the H₂ adsorbate on the RhAl(110) slab with mixed Al–Rh termination and a pre-existing H adlayer of 13.8 atoms/nm² (periodic surface cell of 1.01 square nanometres) was studied in rev-vdW-DF2, where its H–H bond length in the adsorbate equals 0.75 Å.
A Hf atom (bonded to 5 O at 1.94 to 2.35 Å; 1.9 Å from the defect's centre; 1.3 Å into the monoclinic HfO2 from the interface) at an O vacancy (charge -1; spin moment 1 μB; 2.5 Å into the monoclinic HfO2 from the interface) in a stack of monoclinic HfO2(001) on amorphous SiO2 was studied in r2SCAN ΔSCF on HSE06 geometries (remark: atoms' shifts narrowly missed their lab check; one small model of the interface; the mean of any spin-split line; the frozen core made Hf's shifts 21% too large in test molecules), where its Hf 4f CLS vs. the same atom with the defect absent equals -1.79 eV.
the reaction MoH2Cp2* → MoH2(Cp)* + (Cp)* on Mo(110) precovered with 11.4 O per nm² (1.75 nm² cell) was studied in harmonic transition-state theory on optB88-vdW//rev-vdW-DF2 (remark: the same calculation in rev-vdW-DF2 missed its lab check on clean surfaces' barriers; the layer has a lower arrangement that the search missed; the barrier may be far too high, as the path may not begin at the reactant's lowest pose; the saddle has no imaginary mode on a rigid slab; the layer rearranges into a higher form than its reference, and a lower one may exist; may be too fast, as any rise to the separated fragments isn't counted), where its log10 γ (reaction probability per gas-phase collision with the surface, no blocking by the layer, 300 °C) equals 0.0.
Within r2SCAN+rVV10, W(100) slab, initially bare, with F surface coverage of 20.0 atoms per square nanometre (in-plane supercell area: 0.80 nm2) (remark: a rebuilt layer, which a real surface needn't reach; r2SCAN+rVV10's magnetism here may be an artefact) is found to have a q_F from Bader charge analysis, averaged over added F with 2 W in the first coordination shell of -0.68 e and an average F-W distance for added F with 2 bonded W neighbors of 2.110 Å.
Within ωB97M-V//ωB97X-D3(BJ), gaseous Co(CO)(NO)(NCMe) (name: (acetonitrile)(carbonyl)(nitrosyl)cobalt) (remark: spin-contaminated) is found to have a N 2p weight in the excess-electron MO of the rearranged anion of 50 %, a Co 3d weight in the excess-electron MO of the rearranged anion of 26 %, an O 2p weight in the excess-electron MO of the rearranged anion of 14 %, a C 2p weight in the excess-electron MO of the rearranged anion of 4 % and a √⟨r²⟩ for the orbital holding the added electron in the rearranged anion of 1.9 Å.
Phosphorus on the oxygen site in beta-Ga₂O₃ (#12) (4i Wyckoff site, 3 Ga neighbours, mean distance 1.87 Å, chemical potentials set to the elemental phases) was studied in HSE06 (remark: an unsure finite-size correction; not checked against measurements), where its ΔEf(q = +7) with the Fermi energy at the VBM equals -8.42 eV.
Within ωB97M-V/SMD//B3LYP-D4, the oxidation of the Al–As bond in the AlAs cluster model AlCl₂(H₂O)-AsH₂ by Br₂ in aqueous solution (multistep oxidation in 1 M etchant with 3 extra explicit solvent waters) (remark: this method missed its lab check; the change with temperature is unreliable; rough, as its top isn't a saddle; the metal has fewer neighbors than in many solids, so may react far more easily than its film; the metal may hold too few waters; ωB97M-V's barriers on metals are below measured ones) is found to have a Gibbs energy of activation at 80 °C taken as the largest increase from the reactants or any preceding minimum of 18.5 kJ/mol and a decadic logarithm of the Eyring–Polanyi rate per bond in s⁻¹ at 80 °C with etchant at 1 mol dm⁻³ of 10.1.
Within r2SCAN-D4/SMD//B3LYP-D4, the Si-N bond-breaking reaction in wet etching of silicon nitride by aqueous HF plus H₃O⁺ (cluster model Si(NHSiH₃)₂(NH₂)-NH₂) (associative mechanism, 3 additional explicit waters, preformed etchant complex at 1 mol/L) (remark: this method missed its lab check; rough, as its top isn't a saddle; ωB97M-V's Si-N barriers are far below those from measured etch rates) is found to have a Gibbs energy of activation at 25 °C taken as the largest increase from the reactants or any preceding minimum of 38.0 kJ/mol and a base-10 logarithm of the per-bond Eyring rate in s⁻¹ at 25 °C and a pre-associated etchant concentration of 1 mol L⁻¹ of 6.1.
The band of the bend of NH bonded to two Si (the 3rd highest in wavenumber of 3 such; one mode per cell) at the reacting site after the step N-HfCl3* + NH3 → N-HfCl2(NH2)* + HCl (earlier: HfCl4 binds at N-H and loses Cl as HCl) on (0001) face of beta-Si₃N₄ carrying 6.0 NH₂ sites and 6.0 NH sites per nm² (slab model with a cell area of 1.5 nm²) was studied in rev-vdW-DF2 (remark: such values missed their lab check in r2SCAN+rVV10; the product may have lower forms; less sure, as it couples to atoms that were held), where its harmonic vibrational frequency equals 698 cm⁻¹.
Within HSE06//r2SCAN+rVV10, the reaction HBr(g) → HBr(surface, split or whole) on HBr-adsorbed anatase TiO₂(001) (5.5 HBr/nm², initially bare) (in-plane supercell area: 1.28 nm2) (remark: not checked against measurements; a rebuilt layer, which a real surface needn't reach; the starting surface has a lower form) is found to have a mean ΔE_rxn from zero up to this coverage of -1.25 eV and a coverage-averaged reaction energy, 3.1 nm⁻² → this coverage of -0.55 eV.
Within rev-vdW-DF2, an antiparallel bilayer of Bi2Te3 in AbCaB CbAcB stacking (site order: bottom to top, uppercase = anion) (remark: not checked against measurements) is found to have an absolute VBM position (referenced to the vacuum above) of -5.219 eV and a vacuum-aligned CBM (top-side vacuum reference) of -4.581 eV.
The recoil ejection of HfF5 from the surface of rearranged form of amorphous HfO2 with F, then modified (O replaced by 2 F: 3.3 per nm²) (kick along the outward surface normal applied to HfF₅ as a unit, bridging ligands included, 1 Hf-O, 1 Hf-F and 4 F-Hf surface bonds, Hf 2.21 Å beneath the topmost atom, 1.19 nm² supercell, T = 0 K) was studied in r²SCAN (remark: a learned potential made the glass), where its pre-recoil Hf–O bond distance between the kicked species and the surface equals 2.10 Å, its pre-recoil Hf–F bond distance between the kicked species and the surface equals 2.20 Å, its mean length of its F-Hf bonds to the surface before the kick equals 2.09 Å, its ⟨d(Hf-F)⟩ within the group before the kick equals 2.06 Å, its group Bader charge q_Bader before recoil equals -0.77 e and its initial Bader charge of the Hf recoil atom equals 2.80 e.
Within B3LYP-D4/C-PCM with no outer waters, aqueous [Ce(C2H5O7P2)(H2O)6] (dodecahedral, doublet, ligand bound by 2 phosphoryl O, protonated at alcohol O and phosphoryl O; ligand, in any protonation state: 1-hydroxyethane-1,1-diphosphonate) is found to have an internuclear distance between the most positively charged H and the O bonded to it of 0.970 Å, a ZPVE of 629.6 kJ/mol and a number of atoms directly bonded to the cerium atom of 8.
Within HSE06 on r2SCAN+rVV10 geometries, orthorhombic antipolar ZrO₂ (space group No. 61, Pbca) containing sodium on 6.25% of its cation sites and charge-balancing oxygen vacancies on 4.69% of its O sites (σ = 0, single SQS configuration, Zr₃₀Na₂O₆₁) (remark: not checked against measurements) is found to have a HOMO offset relative to the polar orthorhombic Pca2_1 phase, with levels aligned at the anions of -0.12 eV and a CBM relative to the polar Pca21 phase's CBM, anion-aligned of 0.01 eV.
Within DD-PBE0 + transition-state theory with r2SCAN prefactors, interstitial H in amorphous In-Ga oxide (In:Ga = 1:1) (180-atom sample no. 1) (remark: a learned potential made the glass; the activation energy is too high, to judge by measurements) is found to have a log₁₀(D / cm² s⁻¹) in charge state +1 at 100 °C of -19.5, a log₁₀(D / cm² s⁻¹) in charge state +1 at 200 °C of -15.5, a log₁₀(D / cm² s⁻¹) in charge state +1 at 300 °C of -13.0 and a log₁₀(D / cm² s⁻¹) in charge state +1 at 400 °C of -11.4.
Within r²SCAN, a Zn atom (bonded to 4 O; 3.96 Å from the defect) at an O vacancy with one H 3.8 Å away (charge -1; as H on metal; the missing O was bonded to 2 Ga and 1 Zn; the metals nearest to the vacant site are Zn at 1.7 Å, Ga at 1.8 Å, Zn at 2.1 Å, Zn at 2.4 Å and Zn at 2.8 Å) in amorphous Ga-Zn-O with Ga:Zn = 1:2 (remark: not checked against measurements; a learned potential made the glass; metals trap two of the electrons, and in HSE06 such forms are almost never as stable as charge +1; without the cell's charged background, about 0.2 eV higher per unit of positive charge; with the core hole its sign may differ) is found to have a Zn 1s binding energy shift without final-state effects, relative to the Zn average in the defect-free film of -0.10 eV and an initial-state ΔBE(Zn 1s) vs. the same atom without the defect of 0.00 eV.
the second transition state in the aqueous cleavage of the Si-Ge bond of Si(OH)2-Ge on an edge of a ten-atom cage cut from silicon and capped with H, as on a (100) face, with Si elsewhere (a cluster model of SiGe) by HF (3 further explicit waters, etchant at 1 mol/L, associative path; at this point: Si-Ge breaks) was studied in B3LYP-D4/C-PCM, where its r(Si–Ge_leaving) equals 3.061 Å and its unsigned wavenumber of the imaginary mode equals 67 cm⁻¹.
Silicon on the hafnium site next to tantalum on the hafnium site in ordered Hf₀.₅Zr₀.₅O₂ (#7) (polar orthorhombic phase, Hf and Zr in alternate (001) planes, charge 0, spin 1/2, about C1 symmetry, nucleus: O with 1 Ta at 2.06 Å, 1 Hf at 2.12 Å and 1 Zr at 2.13 Å, 2.06 Å from the atom with the most spin) was studied in HSE06 (remark: this charge is never the stable one), where its net p-electron spin within the atom's projector augmented-wave sphere equals 0.002 electrons.
Pᵢ migration in RhSi (#62) (resting state: P_Si + kicked-out Si) was studied in RPBE on rescaled r2SCAN geometries (remark: not checked against measurements; the lowest interstitial has a host atom off its site, which may take a high barrier to reach; in the undisturbed crystal it would dissolve less, bind to vacancies more strongly and perhaps move faster; one hop wasn't confirmed by a DFT saddle, so a barrier may be higher; reaching this path from the most stable site may cost more), where its migration barrier for 3D diffusion without ZPE correction equals 1.12 eV and its 3D diffusion barrier with r2SCAN zero-point correction equals 1.11 eV.
Within B3LYP-D4/C-PCM, the first transition state in the aqueous cleavage of the Sc-O bond of Sc(OH)2(H2O)-OSi(OH)3 (a cluster model of a silicate of Sc) by HCl (3 further explicit waters, etchant at 1 mol/L, its parts already together, a path on which the metal first binds the new group; at this point: Sc-Cl forms) is found to have a r(Sc–O_leaving) of 1.978 Å, an unsigned wavenumber of the imaginary mode of 43 cm⁻¹, a length of the forming Sc–Cl bond of 3.501 Å and a bond angle between the attacking and departing groups of 76 °.
The reaction Ta-O + HCl → Ta-Cl + H-O of one molecule with one Ta-O bond in Ta₂O₅ in the amorphous state (one bond selected for low ETS, r = 1.89 Å, CN(attacked Ta) = 5 O, CN(leaving O) = 2 Ta, θ(Ta–O–Ta) = 160°) was studied in r2SCAN+rVV10 (remark: not checked against measurements; a learned potential made the glass; the search is unsure in glasses with a metal), where its initial-state energy (molecule next to the bond) referenced to the free gas and the bare glass equals 0.04 eV.
the transition state of the gas-phase oxidative addition Ir(acac)(CO)2 + H2S → IrH(acac)(SH)(CO)2 (singlet path; acac: acetylacetonate) was studied in ωB97X-D3(BJ), where its imag. freq. (abs. value) equals 576 cm⁻¹ and its net Hirshfeld charge on the first reactant moiety equals 0.00 e.
The reaction NH3(g) → NH2* + H* (dissociative adsorption; NH2 goes to the Sc atom and H to the N atom) at two bonded surface atoms (bare Sc and bare N) on unpassivated clean GaN(10-10) surface (1.32 nm² simulation cell) was studied in ωB97M-V//r2SCAN+rVV10 (remark: r2SCAN+rVV10 missed its lab check on barriers), where its forward reaction barrier from the adsorbed state equals 0.82 eV, its ETS relative to separated reactants equals -0.79 eV and its reverse barrier equals 1.22 eV.
(V_O + F) near the interface of amorphous SiO₂ with overlying orthorhombic Hf₀.₅Zr₀.₅O₂(100) (in the amorphous SiO₂, 1.9 Å away from interface 1) was studied in HSE06 (remark: one site in one model; not checked against measurements), where its passivation energy E_pass (F₂-molecule reference, negative = exothermic) at midgap Fermi level of orthorhombic Hf₀.₅Zr₀.₅O₂ equals -3.89 eV and its passivation reaction energy (negative if exothermic) from HF, releasing 1/2 H2 (Fermi level at mid-gap of orthorhombic Hf0.5Zr0.5O2) equals -0.98 eV.
Zr substituting for S in free-standing monolayer 2H-WS₂ was studied in dielectric-dependent range-separated hybrid r2SCAN, where its lowest-energy charge state for a mid-gap Fermi level equals 0.00 e, its stable charge state, max. equals 1 e and its q_min (stable charge states) equals 0.00 e.
CF₃C(O)CCOH on Rh(100) was studied in RPBE//rev-vdW-DF2 (remark: the same calculation in rev-vdW-DF2 missed its lab check on binding energies), where its Gibbs free energy change on adsorption (harmonic) at 200 °C and 10 Pa equals -1.27 eV, its Gibbs free energy change on adsorption (harmonic) at 300 °C and 10 Pa equals -0.95 eV and its Gibbs free energy change on adsorption (harmonic) at 400 °C and 10 Pa equals -0.63 eV.
interstitially incorporated Co in amorphous La₂O₃ (energetically preferred site of each cell, arithmetic mean over cells) was studied in DD-PBE0 on r2SCAN geometries (remark: not checked against measurements; a learned potential made the glass; charge or spin leaves the guest in some cells; this method may prefer other sites), where its (0/+) thermodynamic transition level above the valence band edge equals 4.27 eV.
Within DD-RSH-CAM, phosphorus on the gallium site in ordered Ga₀.₁₂₅Al₀.₈₇₅N (#8) (ordered phase of the alloy) is found to have a (2-/0) thermodynamic transition level above the valence band edge of 5.27 eV and a (2-/0) thermodynamic transition level below the conduction band edge of 0.72 eV.
The etch step (*Ge)(*Si)SiCl2 + Cl2(g) → (*Ge)SiCl3 + *SiCl (Cl2 breaking the Si-Si back bond; once the site has reacted with 1 Cl2; Ge in place of one of the site's Si neighbours) on Cl-terminated Si(100)-(2×1) (one Cl per dimer atom) (lateral cell size: 1.18 nm²) was studied in r2SCAN+rVV10 (remark: not checked against measurements; includes the strain of a crowded layer), where its ΔE (separated reactants → product) equals -2.43 eV and its reaction energy ΔE at the best site identified (product minus isolated reactants) equals -2.79 eV.
Within LAK on r2SCAN geometries, an In atom (bonded to 5 O; to 6 O without the defect; 2.51 Å from the defect) at an O vacancy holding one H (charge +1; as H on metal; the missing O was bonded to 3 In; nearest metals In at 2.1 Å, In at 2.3 Å, In at 2.5 Å, In at 3.1 Å and In at 3.2 Å) in amorphous InGaZnO_x (In/Ga/Zn molar ratio 4/1/1) (remark: such values missed their lab check, which had only other elements; a learned potential made the glass) is found to have an indium-115 quadrupolar coupling C_Q of 101 MHz.
Within r²SCAN, an O atom (bonded to 3 Ga and 1 Zn at 1.84 to 2.37 Å) in amorphous Ga-Zn-O with Ga:Zn = 2:1 (defect-free, melt-quenched sample 3) (remark: such values missed their lab check; a learned potential made the glass) is found to have an electric quadrupole coupling constant C_Q of the O-17 nucleus of 5.02 MHz and an asymmetry parameter of the nuclear quadrupole interaction of 0.54.
the reaction Ni(Me-amd)* + H* → Ni* + HMe-amd* on Ni/Si-terminated NiSi(010) (axes b < a < c) (HMe-amd: N,N'-dimethylacetamidine, Me-amd: N,N'-dimethylacetamidinate) was studied in optB88-vdW//rev-vdW-DF2 (remark: the same calculation in rev-vdW-DF2 missed its lab check; the saddle is only one stage's, and another may be higher; DFT didn't follow the whole path), where its activation energy relative to the separately adsorbed reactants equals 1.30 eV.